HSE06 gives an O vacancy near the amorphous-Al2O3/bixbyite-In2O3(001) interface (3.1 Å deep in the a-Al2O3 layer measured from interface 2, bonded to 3 Al) (remark: one site in one model; one charge is only metastable; this method missed its lab check; includes rebonding) a vertical level above valence band of bixbyite In2O3 (charge 0 to +1) of 1.30 eV, an energy gained by relaxing the defect in charge state +1 from the geometry of charge state 0 of 2.03 eV and a ΔQ between the relaxed geometries of charge states +1 and 0 of 6.8 amu^½ Å.